Simulation summary

Within LAK on r2SCAN geometries, an O atom (bonded to 1 In and 2 Ga at 1.84 to 2.08 Å) (the lower in coupling of 2 such) in amorphous In-Ga-Zn oxide (In:Ga:Zn = 1:4:1) (defect-free, quenched sample 6) (remark: such values missed their lab check; a learned potential made the glass) is found to have a quadrupole coupling C_Q of ¹⁷O of 5.03 MHz.
Within HSE06 on r2SCAN geometries, an O atom (bonded to 1 Ga and 3 Zn; 2.97 Å from the defect) at an O vacancy (charge +2; the missing O was bonded to 2 Ga and 2 Zn; nearest metals Zn at 2.1 Å, Ga at 2.2 Å, Ga at 2.5 Å, Zn at 2.6 Å and Zn at 3.1 Å) in amorphous Ga-Zn oxide (Ga:Zn = 1:2) (remark: such values missed their lab check; a learned potential made the glass; includes a lasting rearrangement of the glass; the sign means little, as η is near 1) is found to have a quadrupole coupling C_Q of ¹⁷O of -3.90 MHz.
An O atom (bonded to 4 Zn at 1.90 to 2.32 Å) in amorphous oxide of Ga and Zn in the atomic ratio 1:5 (sample 3, generated by quenching, no defect introduced) was studied in LAK on r2SCAN geometries (remark: such values missed their lab check; a learned potential made the glass), where its quadrupole coupling C_Q of ¹⁷O equals 2.60 MHz.
An O atom (bonded to 3 Ga and 1 Zn; 2.91 Å from the defect) at interstitial H (charge -1; as a hydroxyl; nearest metals Ga at 2.4 Å, Ga at 2.6 Å, Ga at 2.8 Å, Ga at 2.9 Å and Ga at 3.1 Å) in amorphous Ga-Zn oxide (Ga:Zn = 2:1) was studied in DFT (r2SCAN) (remark: such values missed their lab check; a learned potential made the glass; metals trap two of the electrons), where its quadrupole coupling C_Q of ¹⁷O equals 5.05 MHz and its field-gradient asymmetry η equals 0.56.
Within DFT (r2SCAN), an O atom (bonded to 2 Ga and 1 Zn; 3.12 Å from the defect) at interstitial H (charge -1; as a hydroxyl; nearest metals Ga at 2.4 Å, Ga at 2.5 Å, Ga at 2.6 Å, Ga at 2.6 Å and Ga at 2.9 Å) in amorphous oxide of Ga and Zn in the atomic ratio 5:1 (remark: such values missed their lab check; a learned potential made the glass; metals trap two of the electrons; includes a lasting rearrangement of the glass) is found to have a quadrupole coupling C_Q of ¹⁷O of 5.32 MHz and a field-gradient asymmetry η of 0.78.
Within r2SCAN with semicore states, an O atom (bonded to 3 In at 2.05 to 2.28 Å) in amorphous phase of In-Ga-Zn-O with 3:1:1 cation stoichiometry (sample 5, generated by quenching, no defect introduced) (remark: such values missed their lab check; a learned potential made the glass) is found to have a quadrupole coupling C_Q of ¹⁷O of 3.37 MHz.
An O atom (bonded to 1 In and 2 Zn; 3.52 Å from the defect) at an O vacancy (charge 0; the missing O was bonded to 1 In and 2 Zn; nearest metals In at 1.2 Å, Zn at 1.8 Å, Zn at 1.8 Å, In at 3.4 Å and Zn at 3.5 Å) in amorphous oxide of In and Zn in the atomic ratio 1:1 was studied in HSE06 on r2SCAN geometries (remark: such values missed their lab check; a learned potential made the glass), where its quadrupole coupling C_Q of ¹⁷O equals 4.25 MHz.
An O atom (bonded to 1 In and 3 Zn; 3.36 Å from the defect) at interstitial H (charge +1; as a hydroxyl; nearest metals Zn at 2.4 Å, Zn at 2.4 Å, Zn at 2.5 Å, In at 2.7 Å and Zn at 2.8 Å) in amorphous phase of In-Ga-Zn-O with 1:1:2 cation stoichiometry was studied in DFT (r2SCAN) (remark: such values missed their lab check; a learned potential made the glass; includes a lasting rearrangement of the glass), where its quadrupole coupling C_Q of ¹⁷O equals -2.08 MHz and its field-gradient asymmetry η equals 0.66.
An O atom (bonded to 4 Zn; 3.05 Å from the defect) at interstitial H (charge +1; as a hydroxyl; nearest metals Zn at 2.3 Å, Zn at 2.5 Å, In at 2.6 Å, In at 2.9 Å and Zn at 2.9 Å) in amorphous oxide of In and Zn in the atomic ratio 1:3 was studied in HSE06 on r2SCAN geometries (remark: such values missed their lab check; a learned potential made the glass; includes a lasting rearrangement of the glass), where its quadrupole coupling C_Q of ¹⁷O equals 1.68 MHz.
Within LAK on r2SCAN geometries, an O atom (bonded to 3 In and 1 Ga at 1.89 to 2.36 Å) in amorphous phase of In-Ga-Zn-O with 3:2:1 cation stoichiometry (sample 5, generated by quenching, no defect introduced) (remark: such values missed their lab check; a learned potential made the glass) is found to have a quadrupole coupling C_Q of ¹⁷O of 2.84 MHz.
An O atom (of a hydroxyl; neighbours Zn at 1.96 Å (which has 4 O), In at 2.12 Å (6 O); H at 0.990 Å; 0.99 Å from the defect) at interstitial H (charge -1; as a hydroxyl; nearest metals In at 2.5 Å, Zn at 2.5 Å, In at 2.6 Å, In at 2.7 Å and In at 3.0 Å) in amorphous In-Zn oxide (In:Zn = 2:1) was studied in DFT (r2SCAN) (remark: such values missed their lab check; a learned potential made the glass; it may ionize in a larger cell; metals trap two of the electrons, and in HSE06 such forms are almost never as stable as charge +1; the sign means little, as η is near 1), where its quadrupole coupling C_Q of ¹⁷O equals -4.08 MHz and its field-gradient asymmetry η equals 0.94.
An O atom (bonded to 3 In and 1 Ga; 2.57 Å from the defect) at an O vacancy holding two H (charge +2; as one H on metal and a hydroxyl; the missing O was bonded to 2 In and 2 Ga; nearest metals Ga at 1.8 Å, In at 2.4 Å, Ga at 2.4 Å, In at 2.4 Å and Ga at 3.4 Å) in amorphous oxide of In and Ga in the atomic ratio 3:1 was studied in DFT (r2SCAN) (remark: such values missed their lab check; a learned potential made the glass), where its quadrupole coupling C_Q of ¹⁷O equals -4.09 MHz and its field-gradient asymmetry η equals 0.51.
An O atom (bonded to 3 In and 1 Zn at 1.98 to 2.25 Å) in amorphous oxide of In and Zn in the atomic ratio 5:1 (sample 7, generated by quenching, no defect introduced) was studied in LAK on r2SCAN geometries (remark: such values missed their lab check; a learned potential made the glass), where its quadrupole coupling C_Q of ¹⁷O equals 1.60 MHz.
An O atom (bonded to 2 In and 2 Ga at 1.93 to 2.20 Å) in amorphous oxide of In and Ga in the atomic ratio 1:1 (sample 6, generated by quenching, no defect introduced) was studied in r2SCAN with semicore states (remark: such values missed their lab check; a learned potential made the glass), where its quadrupole coupling C_Q of ¹⁷O equals -2.32 MHz.
Within LAK on r2SCAN geometries, an O atom (bonded to 1 In and 2 Ga; 3.05 Å from the defect) at an O vacancy holding two H (charge +2; as one H on metal and a hydroxyl; the missing O was bonded to 1 In and 2 Ga; nearest metals Ga at 1.9 Å, In at 2.2 Å, Ga at 2.5 Å, Ga at 2.8 Å and Ga at 3.6 Å) in amorphous oxide of In and Ga in the atomic ratio 1:2 (remark: such values missed their lab check; a learned potential made the glass) is found to have a quadrupole coupling C_Q of ¹⁷O of 4.58 MHz.
An O atom (bonded to 2 In and 2 Ga at 1.96 to 2.35 Å) in amorphous oxide of In and Ga in the atomic ratio 1:5 (sample 4, generated by quenching, no defect introduced) was studied in LAK on r2SCAN geometries (remark: such values missed their lab check; a learned potential made the glass), where its quadrupole coupling C_Q of ¹⁷O equals 3.20 MHz.
Within LAK on r2SCAN geometries, an O atom (bonded to 1 In and 2 Ga at 1.83 to 2.09 Å) in amorphous phase of In-Ga-Zn-O with 1:3:2 cation stoichiometry (sample 6, generated by quenching, no defect introduced) (remark: such values missed their lab check; a learned potential made the glass) is found to have a quadrupole coupling C_Q of ¹⁷O of 4.85 MHz.
Within LAK on r2SCAN geometries, an O atom (of a hydroxyl; neighbours In at 2.34 Å (which has 6 O), In at 2.37 Å (6 O), In at 2.38 Å (5 O), In at 2.48 Å (6 O); H at 0.983 Å; 0.98 Å from the defect) at interstitial H (charge -1; as a hydroxyl; nearest metals In at 2.4 Å, In at 2.6 Å, In at 2.6 Å, In at 2.9 Å and In at 2.9 Å) in In2O3 in the amorphous state (remark: such values missed their lab check; a learned potential made the glass; it may ionize in a larger cell; metals trap two of the electrons, and in HSE06 such forms are almost never as stable as charge +1; includes a lasting rearrangement of the glass) is found to have a quadrupole coupling C_Q of ¹⁷O of -4.11 MHz and a field-gradient asymmetry η of 0.36.
Within LAK on r2SCAN geometries, an O atom (bonded to 2 In and 2 Ga at 1.87 to 2.26 Å) in amorphous phase of In-Ga-Zn-O with 4:1:1 cation stoichiometry (sample 5, generated by quenching, no defect introduced) (remark: such values missed their lab check; a learned potential made the glass; the sign means little, as η is near 1) is found to have a quadrupole coupling C_Q of ¹⁷O of 0.84 MHz.
An O atom (bonded to 1 In, 1 Ga and 1 Zn; 3.72 Å from the defect) at an O vacancy holding one H (charge +1; as H on metal; the missing O was bonded to 1 In and 2 Ga; nearest metals Ga at 1.6 Å, Ga at 2.8 Å, In at 2.8 Å, In at 2.9 Å and Zn at 3.2 Å) in amorphous In-Ga-Zn oxide (In:Ga:Zn = 1:2:1) was studied in HSE06 on r2SCAN geometries (remark: such values missed their lab check; a learned potential made the glass), where its quadrupole coupling C_Q of ¹⁷O equals 5.04 MHz.
An O atom (bonded to 3 Ga; 3.99 Å from the defect) at interstitial H (charge -1; as a hydroxyl; nearest metals Zn at 2.4 Å, Ga at 2.4 Å, Zn at 2.5 Å, Zn at 2.6 Å and Ga at 2.6 Å) in amorphous phase of In-Ga-Zn-O with 1:3:6 cation stoichiometry was studied in DFT (r2SCAN) (remark: such values missed their lab check; a learned potential made the glass; metals trap two of the electrons, and in HSE06 such forms are almost never as stable as charge +1; includes a lasting rearrangement of the glass), where its quadrupole coupling C_Q of ¹⁷O equals 6.20 MHz and its field-gradient asymmetry η equals 0.21.
An O atom (bonded to 1 In and 2 Ga at 1.84 to 2.23 Å) in amorphous phase of In-Ga-Zn-O with 2:3:1 cation stoichiometry (sample 6, generated by quenching, no defect introduced) was studied in LAK on r2SCAN geometries (remark: such values missed their lab check; a learned potential made the glass), where its quadrupole coupling C_Q of ¹⁷O equals 5.23 MHz.
An O atom (bonded to 2 In and 1 Ga; 3.24 Å from the defect) at an O vacancy with one H 3.6 Å away (charge -1; as H on metal; the missing O was bonded to 1 In, 2 Ga and 1 Zn; the metals nearest to the vacant site are Ga at 1.3 Å, In at 1.7 Å, Zn at 2.7 Å, Ga at 3.1 Å and Zn at 3.3 Å) in amorphous phase of In-Ga-Zn-O with 2:1:3 cation stoichiometry was studied in HSE06 on r2SCAN geometries (remark: such values missed their lab check; a learned potential made the glass; metals trap two of the electrons, and in HSE06 such forms are almost never as stable as charge +1), where its quadrupole coupling C_Q of ¹⁷O equals 4.72 MHz.
Within DFT (r2SCAN), an O atom (bonded to 2 In and 2 Ga; to 1 In and 2 Ga without the defect; 3.20 Å from the defect) at an O vacancy (charge 0; the missing O was bonded to 2 In and 2 Ga; nearest metals In at 1.8 Å, Ga at 1.8 Å, In at 2.1 Å, Ga at 2.3 Å and Ga at 3.7 Å) in amorphous oxide of In and Ga in the atomic ratio 2:1 (remark: such values missed their lab check; a learned potential made the glass) is found to have a quadrupole coupling C_Q of ¹⁷O of 2.09 MHz and a field-gradient asymmetry η of 0.37.
Within LAK on r2SCAN geometries, an O atom (bonded to 2 Ga and 1 Zn; 3.13 Å from the defect) at interstitial H (charge +1; as a hydroxyl; nearest metals Ga at 2.4 Å, Zn at 2.5 Å, Ga at 2.6 Å, Zn at 3.1 Å and Zn at 3.1 Å) in amorphous oxide of Ga and Zn in the atomic ratio 1:1 (remark: such values missed their lab check; a learned potential made the glass; includes a lasting rearrangement of the glass) is found to have a quadrupole coupling C_Q of ¹⁷O of 4.75 MHz.
Within LAK on r2SCAN geometries, an O atom (bonded to 3 Ga; 2.97 Å from the defect) at an O vacancy (charge +2; the missing O was bonded to 3 Ga; nearest metals Ga at 2.0 Å, Ga at 2.2 Å, Ga at 2.6 Å, Ga at 3.1 Å and Ga at 3.4 Å) in Ga2O3 in the amorphous state (remark: such values missed their lab check; a learned potential made the glass) is found to have a quadrupole coupling C_Q of ¹⁷O of 4.34 MHz.
An O atom (bonded to 1 In and 2 Ga; 2.78 Å from the defect) at an O vacancy holding two H (charge 0; as two H on metals; the missing O was bonded to 3 In and 1 Ga; nearest metals Ga at 1.9 Å, In at 2.3 Å, In at 2.4 Å, In at 2.8 Å and Zn at 3.3 Å) in low-density a-InGaZnO4 model with ρ = 5.53 g·cm⁻³ was studied in DFT (r2SCAN) (remark: such values missed their lab check; a learned potential made the glass; includes a lasting rearrangement of the glass), where its quadrupole coupling C_Q of ¹⁷O equals 5.47 MHz and its field-gradient asymmetry η equals 0.21.
Within LAK on r2SCAN geometries, an O atom (bonded to 3 In and 1 Zn; 2.40 Å from the defect) at interstitial H (charge -1; as H on metal; nearest metals In at 1.8 Å, In at 2.0 Å, Zn at 2.5 Å, Zn at 2.7 Å and In at 2.9 Å) in amorphous phase of In-Ga-Zn-O with 5:1:3 cation stoichiometry (remark: such values missed their lab check; a learned potential made the glass; usually not the lowest form at this charge) is found to have a quadrupole coupling C_Q of ¹⁷O of -2.64 MHz.
An O atom (bonded to 1 In and 3 Zn; 2.77 Å from the defect) at interstitial H (charge -1; as H on metal; nearest metals Zn at 1.7 Å, Zn at 1.7 Å, Zn at 2.6 Å, Zn at 2.7 Å and Zn at 2.9 Å) in amorphous In-Zn oxide (In:Zn = 1:2) was studied in LAK on r2SCAN geometries (remark: such values missed their lab check; a learned potential made the glass; usually not the lowest form at this charge; includes a lasting rearrangement of the glass), where its quadrupole coupling C_Q of ¹⁷O equals 2.38 MHz.
Within DFT (r2SCAN), an O atom (bonded to 3 In and 1 Zn; to 2 In and 1 Zn without the defect; 2.52 Å from the defect) at an O vacancy with one H 2.3 Å away (charge -1; as H on metal; the missing O was bonded to 1 In and 2 Ga; the metals nearest to the vacant site are Ga at 1.7 Å, In at 1.7 Å, Ga at 2.2 Å, Zn at 3.2 Å and In at 3.2 Å) in amorphous phase of In-Ga-Zn-O with 2:1:1 cation stoichiometry (remark: such values missed their lab check; a learned potential made the glass; it may ionize in a larger cell; metals trap two of the electrons, and in HSE06 such forms are almost never as stable as charge +1; the sign means little, as η is near 1) is found to have a quadrupole coupling C_Q of ¹⁷O of -3.61 MHz and a field-gradient asymmetry η of 0.97.
An O atom (bonded to 2 In and 1 Zn at 1.88 to 2.10 Å) in amorphous phase of In-Ga-Zn-O with 2:1:2 cation stoichiometry (sample 7, generated by quenching, no defect introduced) was studied in LAK on r2SCAN geometries (remark: such values missed their lab check; a learned potential made the glass), where its quadrupole coupling C_Q of ¹⁷O equals -3.72 MHz.